First-principles data

single Mg atom on freestanding 1H-MoSe2 monolayer with one Se vacancy in the top Se layer, adatom binding site reached from the lower side / r2SCAN+rVV10 (remark: this method missed its lab check) / height above the mid-plane of the sheet: -3.46 Å
reaction of Al(N(CH3)2)2* with TiCl4* to form Al(N(CH3)2)2Cl* and TiCl3* on Al-terminated Al3Ti(110) / rev-vdW-DF2 (remark: this method missed its lab check) / barrier height from the separately adsorbed reactants: 0.71 eV
Zn interstitial in hydrogenated amorphous silicon carbonitride (a-SiCN:H, 39 at.% H), EF = E_CBM − Eg/2 / r2SCAN (remark: not checked against measurements; the glass is a bond-switching model; no lower charge was tried) / stable charge state q: 0.00 e
a-SiO2 with 4.1 OH/nm², reaction O-H* + O-Hf(OH)3* → (O)2Hf(OH)2* + H2O (condensation; following O-H* + HfCl4 → O-HfCl3* + HCl and then O-HfCl3* + H2O → O-HfCl2(OH)* + HCl and then O-HfCl2(OH)* + H2O → O-HfCl(OH)2* + HCl and then O-HfCl(OH)2* + H2O → O-Hf(OH)3* + HCl; the grafted Hf is bonded to one O and one OH of the surface), lateral cell area of 1.45 nm² / transition-state theory on rev-vdW-DF2//r2SCAN+rVV10 (remark: not checked against measurements; may be largely strain; one patch of a glass that a learned potential made; the products lie above the transition state) / lg(k/s⁻¹) at 100 °C: 6.8 / lg(k/s⁻¹) at 200 °C: 7.9 / lg(k/s⁻¹) at 300 °C: 8.6 / lg(k/s⁻¹) at 400 °C: 9.1
gas-phase dissociative ionization e⁻ + TaCl4(acac) → TaCl4 + acac⁺ (rearranged) + 2 e⁻, acac: acetylacetonato / B2GP-PLYP-D3(BJ)//ωB97X-D3(BJ) (remark: not checked against measurements) / thermochemical reaction threshold ΔE(0 K): 12.95 eV
a single Ag adatom at an A step (with a square microfacet) of Ag(111) / r2SCAN+rVV10 / energy at the lower step edge relative to the terrace: -0.558 eV
wurtzite GaN with Zn on 12.5% of the cation sites and compensating vacancies on 4.17% of the N sites, cell and ions relaxed to zero stress, single Ga42Zn6N46 SQS cell / r2SCAN (remark: the same calculation in r2SCAN+rVV10 missed its lab check) / optical dielectric constant normal to the c-axis: 5.72 / ε∞ (E ∥ c): 5.87
BI* on Mo(110) / r2SCAN+rVV10//rev-vdW-DF2 (remark: the same calculation in rev-vdW-DF2 missed its lab check; some starts fell apart, so it may be short-lived) / reaction energy to form it from the gases BH3, HI and H2: -2.83 eV
bare TiN(100), S atom (bonded to 2 C, and to Ti of the surface) of intact adsorbed thiophene, coverage 0.86 per nm² / r2SCAN on r2SCAN+rVV10 geometries / ground-state Bader charge of S: -0.15 e / Bader atomic charge q(S) in the core-hole final state, hole charge counted: -0.18 e / core-hole-induced increase in the adsorbate's Bader electron count (overestimates CT): 0.66
cleavage of the Si–N bond of the silicon nitride cluster model Si(NHSiH3)2(NH2)-NH2 by HF in aqueous solution, 3 added explicit waters, c(etchant) = 1 mol/L, along the associative path / B3LYP-D4/C-PCM (remark: this method missed its lab check; ωB97M-V's Si-N barriers are far below those from measured etch rates) / free energy difference at 25 °C between the two points that fix the ωB97M-V barrier (upper minus lower): 15.2 kJ/mol
amorphous In-Ga-Zn oxide (In:Ga:Zn = 3:1:1), O atom (neighbours Ga at 1.87 Å (which has 5 O), In at 2.13 Å (5 O), In at 2.16 Å (6 O), In at 2.51 Å (6 O)), defect-free, quenched sample 2, 1 eV broadening, energy scale calibrated to ZnO's measured peak / r2SCAN with a full core hole (remark: not checked against measurements; a learned potential made the glass) / O K-edge XANES peak height (absolute cross section, peak 1 of 3): 1.07 Mb / oxygen K-edge photoabsorption cross section at peak 2 of 3: 0.73 Mb / oxygen K-edge X-ray absorption cross section at peak 3 of 3: 0.37 Mb
gas-phase dissociative electron attachment e⁻ + InH2Et → InH2 + C2H5⁻ / ωB97M-V//ωB97X-D3(BJ) (remark: not checked against measurements) / thermochemical reaction threshold ΔE(0 K): 2.75 eV
amorphous ternary oxide containing gallium and zinc in a mole ratio of 1 to 2, Zn atom (bonded to 4 O; to 5 O without the defect; 3.00 Å from the defect) at an O vacancy holding two H (charge 0; as two H on metals; the missing O was bonded to 1 Ga and 3 Zn; nearest metals Zn at 1.6 Å, Ga at 1.9 Å, Zn at 1.9 Å, Zn at 3.0 Å and Zn at 3.2 Å) / HSE06 on r2SCAN geometries (remark: such values missed their lab check; a learned potential made the glass; the sign means little, as η is near 1) / ⁶⁷Zn quadrupole coupling C_Q (eQV_zz/h): -23.7 MHz
otherwise hydrogen-covered silicon (111) surface, reaction SiH3Cl(g) → SiH2Cl* + H* (dissociative adsorption) at two neighbouring top atoms (bare Si and bare Si), lateral cell area of 1.15 nm² / RPBE//r2SCAN+rVV10 (remark: r2SCAN+rVV10 missed its lab check on barriers) / ΔE‡ (from the adsorbed state): 0.00 eV / ETS relative to separated reactants: 0.15 eV / activation energy of the reverse reaction: 2.13 eV / effective energy barrier (largest climb from any state to any later state on the path): 0.15 eV
CH3CH2CH2(ads) → CH3CHCH2(ads) + H(ads) on Ni-terminated δ-Ni2Si(100) (axes b < a < c) / optB88-vdW//rev-vdW-DF2 (remark: the same calculation in rev-vdW-DF2 missed its lab check) / intrinsic activation energy of the surface step, from the adsorbed reactant: 0.25 eV
HfO2 in Pca21, nickel interstitial / r2SCAN with HSE06 band edges (remark: a lower state may be missing; such peaks were too low in GaN) / free-to-bound emission peak (radiative electron capture, initial q = +2): 1.82 eV
gas-phase dissociation IrCp(C2Me2)(CO) → Ir(C2Me2)(CO) + Cp, C2Me2: 2-butyne / ωB97M-V//ωB97X-D3(BJ) (remark: not checked against measurements) / D_0: 3.80 eV
WBr5* on W(110) / RPBE//rev-vdW-DF2 (remark: the same calculation in rev-vdW-DF2 missed its lab check; some starts fell apart, so it may be short-lived) / adsorption energy E_ads (negative = bound): -3.90 eV / formation energy relative to W(s), HBr(g) and H2(g): -4.66 eV
Mg substituting for Ti at the head-to-tail 90° (101) domain wall in tetragonal PbTiO3, -2 charge state, defect on the (0.5, 0.5, 0.5) site of the nonpolar parent phase's unit cell, one defect for every 89 Å² of wall / r2SCAN on r2SCAN+rVV10 geometries (remark: not checked against measurements; the periodic cell distorts the wall's potential step; uncorrected for its images' field, which can attract the wall; a lower bound) / overall migration barrier of the domain wall past the defect in the easier direction: 0.202 eV / Ea for domain-wall motion past the defect (overall, hard direction): 0.203 eV
disordered RuO2/Ru(0001) with 3.8 OH nm⁻², a stand-in for ruthenium's native oxide, reaction HfCl4 → HfCl3* + Cl* at a full inhibitor layer of acetylacetone (enol) (bound by Hacac + OH* → C5H7O2* + H2O; 2.5 per nm²), supercell area 1.57 nm², p_gas = 10 Pa / transition-state theory on r2SCAN+rVV10 (remark: not checked against measurements; one patch of a glass that a learned potential made; with estimated vibrations) / base-10 logarithm of the Arrhenius A factor for reaction from the adsorbed precursor state in s⁻¹ at 250 °C: 13.1 / log k (base 10, k in s⁻¹) for the surface reaction from the adsorbed state at 250 °C: 3.9
Ag atom inserted into amorphous As2Se3, net charge +1, mean of the cells / r2SCAN (remark: a learned potential made the glass) / atoms-in-molecules charge of Ag at the migration TS: 0.38 e / net spin moment at the transition state of migration: 0 Bohr magnetons / NN distance of Ag (migration transition state, TS): 2.54 Å / saddle-point strain energy of the amorphous network during migration: 0.38 eV
bixbyite In2O3 in Ia-3, substitutional aluminum impurity at the indium site, defect charge +1, S = 1/2, In position (6 × O, d_avg = 2.19 Å), ~C2 point symmetry / HSE06 / sum of Al atomic spin populations: -0.01 electrons / sum of In atomic spin populations: -0.02 electrons / sum of O atomic spin populations: 1.03 electrons
amorphous Ga-Zn oxide (Ga:Zn = 2:1), Zn atom (bonded to 4 O; to 5 O without the defect; 2.49 Å from the defect) at an O vacancy holding two H (charge 0; as two H on metals; the missing O was bonded to 3 Ga; nearest metals Ga at 1.6 Å, Ga at 2.2 Å, Ga at 3.1 Å, Zn at 3.2 Å and Ga at 3.3 Å) / r2SCAN (remark: not checked against measurements; a learned potential made the glass; with the core hole its sign may differ) / initial-state Zn 1s binding energy relative to the average for zinc in the defect-free film: 0.20 eV / defect-induced initial-state shift in the Zn 1s binding energy of the same atom: 0.36 eV
freestanding Hf0.5Zr0.5O2 membrane with (001) faces and 8 cation layers, derived from the monoclinic P21/c polymorph, interleaved Hf and Zr planes, top and bottom surfaces each with 2 H2O adsorbed per 27 Å² cell / r2SCAN+rVV10 (remark: not checked against measurements; sensitive to the arrangement of H) / average bond length of OH bonded to 2 cations on the surface with the lower vacuum level: 2.18 Å / average Bader charge of OH bonded to 2 cations on the surface with the lower vacuum level: -0.70 e / mean bond length of H2O with 1 nearest-neighbour cation at the face of lower vacuum energy: 2.34 Å / average Bader charge of H2O bonded to 1 cation on the surface with the lower vacuum level: 0.02 e